Simulation summary

PBEsol on HSE06 geometries predicts that a zirconium–vacancy defect pair (Zr_Hf–V_O) in m-hafnia (charge +1, spin 1/2, on the O site with 3 Hf at a mean 2.08 Å, about C1 symmetry, nucleus: Hf with 6 O at 2.03 to 2.16 Å, 4.1 Å from the atom with the most spin) has a N↑ − N↓ in the atom's Voronoi cell of 0.167 electrons.
r2SCAN on HSE06 geometries gives a pair made of a scandium-for-silicon substitution and a vanadium-for-silicon substitution in 4H-silicon carbide (4H polytype, charge -1, spin 1/2, on the quasi-cubic site of Si and the quasi-cubic site of Si, about C1 symmetry, nucleus: C with 2 Si at 1.82 to 1.83 Å, 1 V at 1.88 Å and 1 Sc at 2.12 Å, 1.88 Å from the atom with the most spin) a N↑ − N↓ in the atom's Voronoi cell of -0.035 electrons.
PBEsol on HSE06 geometries gives Co on Sn's site in rutile SnO2 (P42/mnm) (charge 0, spin 1/2, about D2h symmetry, nucleus: Sn with 6 O at 2.06 to 2.07 Å, 5.74 Å from the atom with the most spin, mean of 8 alike) a N↑ − N↓ in the atom's Voronoi cell of 0.000 electrons.
r2SCAN on HSE06 geometries gives an indium–cobalt defect pair (In_Si–Coᵢ) in diamond cubic silicon (charge 0, spin 1, about C3v symmetry, nucleus: In with 4 Si at 2.47 to 2.59 Å and 1 Co at 2.57 Å, part of the defect, 2.57 Å from the atom with the most spin) a N↑ − N↓ in the atom's Voronoi cell of 0.069 electrons.
PBEsol on HSE06 geometries predicts that Pt on Ga's site in zinc-blende GaP (F-43m) (charge -2, spin 1/2, about Cs symmetry, nucleus: P with 3 Ga at 2.31 to 2.33 Å and 1 Pt at 2.32 Å, 2.32 Å from the atom with the most spin, mean of 2 alike) has a N↑ − N↓ in the atom's Voronoi cell of 0.054 electrons.
DD-PBE0 on HSE06 geometries gives B on Si's site next to Mg on Si's site in beta-Si3N4 (P63/m) (charge -2, spin 1/2, about Cs symmetry, nucleus: Si with 4 N at 1.72 to 1.74 Å, 1.74 Å from the atom with the most spin) a N↑ − N↓ in the atom's Voronoi cell of 0.014 electrons.
HSE06 gives a silver–tin defect pair (Ag_Zn–Sn_Zn) in zincite (zinc(II) oxide) (charge +2, spin 1/2, about C1 symmetry, nucleus: Zn with 4 O at 1.96 to 1.98 Å, 3.47 Å from the atom with the most spin) a N↑ − N↓ in the atom's Voronoi cell of 0.004 electrons, a site-projected net spin of s character (PAW sphere) of -0.001 electrons and a d-orbital spin population in the atom's PAW sphere of 0.006 electrons.
PBEsol on HSE06 geometries predicts that an iron-for-silicon substitution in zinc blende SiGe (an ordered alloy, charge -2, spin 2, about Td symmetry, nucleus: Ge with 4 Si at 2.40 Å, 8.21 Å from the atom with the most spin, mean of 24 alike) (remark: a mean over unlike nuclei or directions) has a N↑ − N↓ in the atom's Voronoi cell of -0.001 electrons.
PBEsol on HSE06 geometries predicts that an iron-for-titanium substitution in rutile titania (charge -1, spin 5/2, about D2h symmetry, nucleus: Ti with 6 O at 1.90 to 2.05 Å, 3.51 Å from the atom with the most spin, mean of 4 alike) has a N↑ − N↓ in the atom's Voronoi cell of 0.024 electrons.
r2SCAN on HSE06 geometries gives an oxygen divacancy (V_O–V_O) in zircon-type ZrSiO₄ (charge -3, spin 1/2, about C1 symmetry, nucleus: Zr with 6 O at 2.20 to 2.68 Å and 1 Zr at 3.09 Å, with the most spin) a N↑ − N↓ in the atom's Voronoi cell of 0.544 electrons.
r2SCAN on HSE06 geometries gives a titanium–zirconium defect pair (Ti_Al–Zr_Al) in wurtzite aluminum nitride (P6₃mc) (charge -1, spin 1/2, about Cs symmetry, nucleus: Zr with 5 N at 2.09 to 2.59 Å, part of the defect and with the most spin) (remark: the ground state is unsure) a N↑ − N↓ in the atom's Voronoi cell of 0.347 electrons.
PBEsol on HSE06 geometries predicts that P on Si's site next to Y on Hf's site in HfSiO4 (I41/amd) (charge +1, spin 1/2, about Cs symmetry, nucleus: Si with 4 O at 1.59 to 1.69 Å, 1.69 Å from the atom with the most spin) has a N↑ − N↓ in the atom's Voronoi cell of -0.007 electrons.
DD-PBE0 on HSE06 geometries gives a nickel-for-silicon substitution in sinoite (disilicon dinitride oxide) (charge -1, spin 3/2, about C1 symmetry, nucleus: Si with 1 O at 1.63 Å and 3 N at 1.69 to 1.73 Å, 3.05 Å from the atom with the most spin) a N↑ − N↓ in the atom's Voronoi cell of 0.009 electrons.
HSE06 predicts that an aluminum–tantalum defect pair (Al_Hf–Ta_Hf) in HZO (Pc) (polar orthorhombic phase, Hf and Zr in alternate (001) planes, charge -1, spin 1/2, about C1 symmetry, nucleus: Hf with 7 O at 2.04 to 2.26 Å, 3.78 Å from the atom with the most spin) has a N↑ − N↓ in the atom's Voronoi cell of 0.005 electrons and a d-orbital spin population in the atom's PAW sphere of 0.004 electrons.
PBEsol on HSE06 geometries predicts that a nitrogen–nitrogen defect pair (N_O–N_O) in hexagonal lanthana (P-3m1) (charge +1, spin 1/2, on the O site with 6 La at a mean 2.73 Å and the O site with 4 La at a mean 2.39 Å, about Cs symmetry, nucleus: La with 2 N at 2.34 to 2.70 Å and 5 O at 2.35 to 3.01 Å, 2.7 Å from the atom with the most spin, mean of 2 alike) (remark: this charge is never the stable one) has a N↑ − N↓ in the atom's Voronoi cell of 0.013 electrons.
PBEsol on HSE06 geometries predicts that a carbon–carbon defect pair (C_P–C_P) in cubic indium(III) phosphide (F-43m) (charge +1, spin 1/2, about Cs symmetry, nucleus: In with 3 P at 2.55 to 2.60 Å, with the most spin, mean of 2 alike) (remark: this charge is never the stable one) has a N↑ − N↓ in the atom's Voronoi cell of 0.148 electrons.
PBEsol on HSE06 geometries gives an aluminum–manganese defect pair (Al_Ga–Mn_Ga) in hexagonal gallium(III) nitride (charge 0, spin 2, about Cs symmetry, nucleus: Mn with 4 N at 1.95 to 2.02 Å, part of the defect and with the most spin) a N↑ − N↓ in the atom's Voronoi cell of 3.555 electrons.
r2SCAN on HSE06 geometries gives a boron–gallium defect pair (B_Ga–Ga_As) in zinc blende gallium(III) arsenide (charge -1, spin 1/2, about Cs symmetry, nucleus: As with 4 Ga at 2.46 Å, 8.01 Å from the atom with the most spin, mean of 2 alike) a N↑ − N↓ in the atom's Voronoi cell of 0.022 electrons.
PBEsol on HSE06 geometries predicts that a niobium–hydrogen defect pair (Nb_Zr–Hᵢ) in baddeleyite (zirconium dioxide) (charge +1, spin 1/2, about C1 symmetry, nucleus: Zr with 7 O at 2.05 to 2.26 Å, 3.41 Å from the atom with the most spin) has a N↑ − N↓ in the atom's Voronoi cell of 0.019 electrons.
r2SCAN on HSE06 geometries predicts that Fe on B's site in BN (F-43m) (charge -1, spin 2, about D2d symmetry, nucleus: Fe with 4 N at 1.84 Å, part of the defect and with the most spin) has a N↑ − N↓ in the atom's Voronoi cell of 3.209 electrons.
PBEsol on HSE06 geometries gives Al on Si's site next to S on O's site in alpha-quartz SiO2 (P3221) (charge +2, spin 1/2, about C1 symmetry, nucleus: Al with 4 O at 1.66 to 1.92 Å and 1 Si at 2.62 Å, part of the defect, 3.57 Å from the atom with the most spin) a N↑ − N↓ in the atom's Voronoi cell of 0.001 electrons.
r2SCAN on HSE06 geometries predicts that an iron–germanium defect pair (Fe_Ga–Ge_Ga) in β-gallium(III) oxide (charge 0, spin 2, on the Ga site with 4 O at a mean 1.84 Å and the Ga site with 6 O at a mean 2.00 Å, about C1 symmetry, nucleus: O with 3 Ga at 1.84 to 2.02 Å and 1 Fe at 2.19 Å, 2.19 Å from the atom with the most spin) has a N↑ − N↓ in the atom's Voronoi cell of 0.040 electrons.
HSE06 gives Ti on Mg's site next to a vacancy of Mg in MgO (Fm-3m) (charge -1, spin 1/2, about Cs symmetry, nucleus: Ti with 6 O at 1.95 to 2.17 Å, part of the defect and with the most spin) a N↑ − N↓ in the atom's Voronoi cell of 0.891 electrons, a site-projected net spin of s character (PAW sphere) of 0.006 electrons, a site-projected net spin of p character (PAW sphere) of 0.007 electrons and a d-orbital spin population in the atom's PAW sphere of 0.862 electrons.
r2SCAN on HSE06 geometries gives a molybdenum-for-titanium substitution in tetragonal STO (I4/mcm) (charge -1, spin 3/2, about C4h symmetry, nucleus: Ti with 6 O at 1.88 to 1.99 Å, 3.9 Å from the atom with the most spin, mean of 6 alike) (remark: some of the distortion may be the host's own) a N↑ − N↓ in the atom's Voronoi cell of 0.101 electrons.
r2SCAN on HSE06 geometries gives Nb on Al's site in α-Al2O3 (R-3c) (charge +1, spin 1/2, about C1 symmetry, nucleus: Nb with 6 O at 1.90 to 2.09 Å, part of the defect and with the most spin) a N↑ − N↓ in the atom's Voronoi cell of 0.759 electrons.